## zinc-blende gallium monoarsenide, Ir_i, net spin 1 μB at charge +2 and 2 μB at charge +1
DFT (r2SCAN) results
remark: the spin is unsure; from an extrapolated curve; such barriers missed their lab check, and real ones can be far lower
E_b,p (classical, CC diagram, q = +1 before capture): 0.00 eV

## baddeleyite-type hafnium(IV) oxide, Cu_i, net spin 0 μB at charge +3 and 1 μB at charge +2
HISS results
remark: the host also self-traps holes; such barriers missed their lab check, and real ones can be far lower
E_b,p (classical, CC diagram, q = +2 before capture): 0.02 eV
Marcus activation energy for hole capture by the defect in charge state +2: 0.02 eV

## alpha-germanium, H_i, net spin 0 μB at charge +1 and 1 μB at charge 0
hybrid DFT (HSE06) results
remark: one charge is never the lowest (negative U); from an extrapolated curve; such barriers missed their lab check, and real ones can be far lower
classical electron trapping barrier from configuration-coordinate potential energy curves, defect charge +1 before capture: 0.10 eV
nonradiative electron capture barrier in the Marcus approximation, charge state +1 before capture: 0.06 eV

## β-trisilicon tetranitride (P6_3/m), Rh_Si, net spin 0 μB at charge -3 and 1 μB at charge -4
HISS results
remark: one charge is never the lowest (negative U); the spin is unsure; an unsure charge correction; such barriers missed their lab check, and real ones can be far lower
classical electron trapping barrier from configuration-coordinate potential energy curves, defect charge -3 before capture: 0.04 eV
nonradiative electron capture barrier in the Marcus approximation, charge state -3 before capture: 0.02 eV